Computed values

We ran mBJ on Na₃Li₃Sb₂ [P6̄m2] and found that its mh* (harmonic average over directions) is 0.543 m_0.